DFT results

Task: estimate the HSE result for tetragonal SrLa$_{2}$Sc$_{2}$O$_{7}$ (space group #139).
Answer: theoretical lowest direct bandgap 5.10 eV, density ρ 5.55 g/cc and decomposition energy ΔE$_{d}$ (compound minus competing phases) 44 meV/atom

Q: What does r2SCAN+rVV10 give for monoclinic PaOBr$_{3}$ (space group #12)?
A: The net magnetization is 0.00 μB per atom.

Task: estimate the r²SCAN result for tetragonal Ca$_{3}$YPt$_{4}$ (space group #139).
Answer: cell volume per atom 20.9 A^3/atom

Q: What does r²SCAN give for B33 ZrAl?
A: The net magnetization is 0.00 μB per atom.